According to r²SCAN, an O atom (bonded to 2 Ga and 1 Zn; 2.78 Å from the defect) at interstitial H (charge -1; as H on metal; nearest metals Ga at 1.6 Å, Zn at 2.1 Å, Zn at 2.8 Å, Ga at 2.9 Å and Zn at 3.5 Å) in a-GaZnO (Ga:Zn = 2:1) (remark: not checked against measurements; a learned potential made the glass; usually not the lowest form at this charge; includes a lasting rearrangement of the glass; without the cell's charged background, about 0.2 eV higher per unit of positive charge; with the core hole its sign may differ) has an initial-state O 1s binding-energy shift (relative to its element's mean in the defect-free film) of -0.47 eV and an initial-state O 1s binding-energy shift (relative to the same atom without the defect) of -0.09 eV.
At the r²SCAN level, a Si dangling bond (backed by two Si and one O) with added SH near the interface of La-doped HfO2/SiO2 on Si(001) (d = 0.4 Å into Si, interface 4: lower Si(001)/SiO2) (remark: one site in one model; the site was built around H, so may be tight; a lower structure may be missing; its depth differs with its charge; not checked against measurements) shows a binding energy (positive if bound) relative to a free SH radical (charge 0 before and after) of 3.56 eV, a binding energy (positive if bound) relative to a free SH radical (Fermi level at the VBM of Si) of 3.56 eV, a binding energy (positive if bound) relative to a free SH radical (Fermi level at mid-gap of Si) of 3.56 eV and a binding energy (positive if bound) relative to a free SH radical (Fermi level at the CBM of Si) of 3.56 eV.
According to r²SCAN, In2O3:Nb (Ia-3, [Nb] = 4.8×10²⁰ cm⁻³, 1.56% of In sites) (r2SCAN cell dimensions of the dopant-free crystal, periodic neutral dopants on 6-coordinate sites with O ligands, local point group 2, spin-orbit effects excluded) (remark: not checked against measurements) has a shift on doping of the lowest level into which the valence band edge splits of -0.203 eV, a spectral weight of the lowest level into which the valence band edge splits of 19 %, a shift on doping of the second-lowest level into which the valence band edge splits of -0.004 eV and a spectral weight of the second-lowest level into which the valence band edge splits of 76 %.
At the LAK on r2SCAN+rVV10 geometries level, HfS2 (P-3m1) with Re on 11.1% of the Hf sites (1.7×10²¹ cm⁻³) (bulk layered crystal, periodic array of neutral dopants, at the undoped r2SCAN+rVV10 lattice, no spin-orbit coupling) (remark: not checked against measurements) shows a mean energy of the second-lowest minority-spin Re d level in the conduction band (above the valence band edge) of 3.35 eV, a bottom of the second-lowest minority-spin Re d level in the conduction band (above the valence band edge) of 3.13 eV, a top of the second-lowest minority-spin Re d level in the conduction band (above the valence band edge) of 3.74 eV, a filling of the second-lowest minority-spin Re d level in the conduction band of 0.0 % and a share on Re of the second-lowest minority-spin Re d level in the conduction band of 34 %.
According to HSE06 (partly with r2SCAN force constants) + T-matrix and Boltzmann transport, the Mn_Zn defect in ZnO (1×10^20 uncharged defects per cm³, each with 5 unpaired electrons) (remark: the same calculation in r2SCAN missed its lab check; leaves out scattering by the defect's spin or reorientation) has a mean phonon-defect scattering rate from the force-constant change alone (1.5 THz) of 0.25 ns⁻¹, a mean phonon-defect scattering rate from the force-constant change alone (2 THz) of 0.85 ns⁻¹, a mean phonon-defect scattering rate from the force-constant change alone (3 THz) of 12 ns⁻¹ and a mean phonon-defect scattering rate from the force-constant change alone (4 THz) of 7.0 ns⁻¹.
According to r2SCAN+rVV10, the removal of one surface atom as RhI3(g) on rhodium (111) surface, bare before adsorption, with 8.0 × 10¹⁴ I atoms/cm² adsorbed (0.75 nm² surface cell) (remark: not checked against measurements; an upper bound; r2SCAN+rVV10's magnetism here may be an artefact) has a removal energy (at the easiest site found, with any ligands taken from the surface) of 4.56 eV.
At the PBEsol ΔSCF on r2SCAN+rVV10 geometries level, a surface Ir atom (bonded to 9 Ir, and to Si of the adsorbate; 1.2 Å below the adsorbate-free surface's top heavy atom) beside intact adsorbed SiCl2 on p(2×2)-O/Ir(111) (0.25 ML, fcc hollow) (surface coverage 0.98 nm⁻²) (remark: its lab check passed, but had no case like this; a bond of the surface opens) shows a core-level Ir 4f7/2 binding energy (from the Fermi level, calibrated to one measured line) of 60.56 eV and a core-level Ir 4f7/2 binding-energy shift (relative to the substrate's own line) of -0.25 eV.
According to RPBE, a 2-atom Mg cluster on bare CoSi2(111), ending in a Si-Co-Si trilayer (most stable configuration found, no reaction with the surface) (remark: the same calculation in r2SCAN+rVV10 missed its lab check) has a binding energy per atom against isolated adatoms (positive if bound) of -0.19 eV, an energy to detach one atom as an isolated adatom of -0.38 eV, an energy per atom relative to the bulk metal of -0.80 eV and a binding energy per atom against free atoms (positive if bound) of 2.13 eV.
At the r2SCAN ΔSCF level, a metal with a share of the trapped electrons at interstitial H (charge -1; with two electrons trapped on metals) in amorphous In-Ga-Zn oxide (In:Ga:Zn = 3:1:1) (remark: not checked against measurements; a learned potential made the glass; most sites may ionize in a larger cell; most sites include a lasting rearrangement of the glass; most sites are probably less stable than at charge +1) shows a scatter (1σ) of the core-level Ga 2p binding-energy shift (over 9 sites where that is Ga) of 0.20 eV.
According to HSE06 on r2SCAN geometries, diamond-structure Ge (Fd-3m) in which Ti replaces 1.56% of the atoms (N_Ti = 6.8×10²⁰ cm⁻³) (periodic arrangement of neutral dopant atoms, undoped bulk r2SCAN cell dimensions, without spin-orbit coupling, E_CBM evaluated at L) (remark: not checked against measurements) has a mean energy of the second-lowest Ti d level in the conduction band (above the valence band edge) of 1.74 eV, a bottom of the second-lowest Ti d level in the conduction band (above the valence band edge) of 1.62 eV, a top of the second-lowest Ti d level in the conduction band (above the valence band edge) of 1.87 eV, a filling of the second-lowest Ti d level in the conduction band of 0.0 % and a share on Ti of the second-lowest Ti d level in the conduction band of 35 %.
At the LAK on r2SCAN geometries level, an H atom (neighbours Zn at 1.70 Å (which has 4 O), Zn at 1.83 Å (4 O); nearest O at 2.60 and 2.76 Å) at interstitial H (charge -1; as H on metal; nearest metals Zn at 1.7 Å, Zn at 1.8 Å, Zn at 2.8 Å, Zn at 3.1 Å and In at 3.5 Å) in a-InZnO (In:Zn = 1:1) (remark: such values missed their lab check, which had only other elements; a learned potential made the glass; usually not the lowest form at this charge) shows a quadrupole coupling C_Q of ²H of 0.036 MHz and a field-gradient asymmetry η of 0.88.
According to HSE06+D3(BJ)//r2SCAN+rVV10, a 6-atom Ag cluster on β-Si3N4(10-10) with 4.5 NH2 and 4.5 NH per nm² (most stable configuration found, no reaction with the surface) (remark: the same calculation in r2SCAN+rVV10 missed its lab check; may include a change of the surface itself) has a binding energy per atom against isolated adatoms (positive if bound) of 1.23 eV, a binding energy per atom against free atoms (positive if bound) of 1.83 eV and an energy to split into adsorbed clusters of 4 and 2 atoms of 0.35 eV.
At the GGA-PBEsol level, the (1 1 -2 11) facet of hexagonal Ti (#194) (non-reconstructed, misoriented from the (0001) plane) (remark: not checked against measurements) shows a surface energy of 2.27 J/m².
According to HSE06 + one-dimensional multiphonon theory, the Os_Cd defect in CdTe (total spin moment of 1 μB in the +1 charge state and 2 μB in the 0 charge state) (remark: the spin is unsure; from an extrapolated curve; other routes probably dominate; such values missed their lab check badly, and real capture can be far faster) has a direct multiphonon capture cross-section at 450 K (hole capture at charge 0) of 2.3e-20 cm², a direct multiphonon capture coefficient at 300 K (hole capture at charge 0) of 1.2e-15 cm³/s and an activation energy of the capture cross-section near 300 K (hole capture at charge 0) of 0.39 eV.
At the HSE06 level, Zr_Pt defect in a free-standing 1T-PtSe2 monolayer (remark: such sites, shapes and spins missed their lab check) shows a net spin moment (charge +1) of 1 μB, a distance from the Zr atom to its nearest neighbour, Se (charge +1) of 2.56 Å, a Bader charge of the Zr atom (charge +1) of 2.00 e, a net spin moment (charge 0) of 0.0 μB, a distance from the Zr atom to its nearest neighbour, Se (charge 0) of 2.61 Å and a Bader charge of the Zr atom (charge 0) of 2.07 e.
According to BEEF-vdW on rev-vdW-DF2 geometries, an ordered monolayer of the alkyne C14H26 (R-C≡CH → RCC* + ½ H2, R = dodecyl) on unmodified platinum (111) (5 × 10¹⁴ molecules/cm², 1 per cell) (remark: not checked against measurements) has a reaction energy per molecule (from the uncoated surface and the gas, negative if favourable) of -1.19 eV and a work function of the uncoated surface of 5.92 eV.
At the LAK on r2SCAN geometries level, a Ga atom (bonded to 6 O; 3.63 Å from the defect) at an O vacancy with two H 2.7 and 4.2 Å away (charge +2; as one H on metal and a hydroxyl; the missing O was bonded to 3 Ga; the metals nearest to the vacant site are Ga at 2.0 Å, Ga at 2.1 Å, Ga at 2.4 Å, Ga at 2.8 Å and Ga at 3.4 Å) in a-GaZnO (Ga:Zn = 5:1) (remark: such values missed their lab check; a learned potential made the glass) shows a quadrupole coupling C_Q of ⁷¹Ga of 18.8 MHz.
According to r2SCAN with HSE06 band edges, the C_Zn defect in orthorhombic MgZnO2 (#26) (ordered alloy) (remark: a further charge may be stable; a charge may not be stable) has a highest stable charge of 2 e and a lowest stable charge of 0.00 e.
At the rev-vdW-DF2 level, the reaction CoCp2(g) + 2 Si2Cl6(g) + H2(g) → CoSi(s) + 3 SiCl4(g) + 2 CpH(g) (remark: this method missed its lab check, putting depositions too far uphill) shows an electronic reaction energy of -1.74 eV, a reaction free energy with each gas at 1 bar (200 °C) of -2.23 eV, a reaction free energy with each gas at 1 bar (300 °C) of -2.35 eV and a reaction free energy with each gas at 1 bar (400 °C) of -2.45 eV.
According to r²SCAN, cubic ZnTe (#216) (under [110] uniaxial tensile stress) has a transverse strain (perpendicular to the load and to [001], at 15% tensile strain) of 0.5 %, a transverse strain (perpendicular to the load and to [001], at 17.5% tensile strain) of 0.5 %, a transverse strain (perpendicular to the load and to [001], at 20% tensile strain) of 0.7 %, a transverse strain (perpendicular to the load and to [001], at 22.5% tensile strain) of 0.9 %, a transverse strain (perpendicular to the load and to [001], at 25% tensile strain) of 1.0 % and a transverse strain (perpendicular to the load and to [001], at 27.5% tensile strain) of 1.0 %.
According to binary-encounter-Bethe (BEB) theory on G0W0 levels//ωB97X-D3(BJ), gaseous SiI(OMe)2 (name: iododimethoxosilicon) (remark: not checked against measurements) has a total electron-impact ionization cross section at 10 eV of 0.263 Å², a total electron-impact ionization cross section at 12 eV of 1.38 Å², a total electron-impact ionization cross section at 15 eV of 3.63 Å², a total electron-impact ionization cross section at 20 eV of 7.51 Å², a total electron-impact ionization cross section at 30 eV of 13.0 Å² and a total electron-impact ionization cross section at 50 eV of 17.1 Å².
At the r²SCAN level, a regular Si-Si bond near the interface of SiO2 on Si0.5Ge0.5(001) strained to Si (1.6 Å into the Si0.5Ge0.5 from interface 1, total charge 0, reaction: Si-Si + HCl → Si-Cl + H-Si) (remark: one path at one site in one model; more than one step, with one saddle converged; not checked against measurements) shows an energy of the transition state relative to the neutral site alone and HCl in the gas of 1.85 eV.
At the r²SCAN level, a Si dangling bond (backed by two Si and one Ge, a centre of the Pb family) near the interface of SiO2/Si0.75Ge0.25(001) strained to Si (0.9 Å into the Si0.75Ge0.25 from interface 1, total charge 0, reaction: Si-H + H2S → Si-SH + H2) (remark: one path at one site in one model; the reactants have a lower arrangement; not checked against measurements) shows a forward barrier of 1.15 eV.
At the LDA level, vacancy-compensated Si-doped AlN in the layered hexagonal phase, kept flat, with 6.25% Si and 2.08% vacancies per cation site (wz (0001) in-plane lattice, ε∥ = -3%, 1 SQS, Al44Si3N48) (remark: not checked against measurements) shows a lattice constant a of 2.988 Å and a lattice constant c of 4.590 Å.